| Crystal | Symmetry | experiment | Theory | Formation energy [eV/atom] |
|---|---|---|---|---|
| C2H18CoN2O12S2 | P-1 | - | r2SCAN+U+rVV10 | -0.97 |
| monoclinic Sr3CdTa2O9 | C2, monoclinic | - | r2SCAN | -3.03 |
| D023-VAl3 | I4/mmm, tetragonal | VAl3 (ξ, I4/mmm): formation enthalpy -110 kJ/mol | r2SCAN | -0.26 |
| Y4ScAl5 | P4/mmm | - | r2SCAN | -0.44 |
| orthorhombic NaMnPO4 | Cmcm, orthorhombic | - | r2SCAN+U | -2.47 |
| C21H48N3NaZn | P1 | - | r2SCAN+rVV10 | -0.14 |
| IrPdZnIn | F-43m | - | r2SCAN | -0.36 |
| BaCaOsO6 | P312 | - | r2SCAN | -2.05 |
| tetragonal Fr2KNbTe4 | I-42m, tetragonal | - | r2SCAN+rVV10 | -0.94 |
| monoclinic Li3Cr2US6 | C2/m, monoclinic | - | r2SCAN | -1.43 |
| orthorhombic LaPtCuIn5 | Imm2, orthorhombic | - | r2SCAN | -0.48 |
| monoclinic Rb2KScBr6 | C2/m, monoclinic | - | r2SCAN+rVV10 | -2.00 |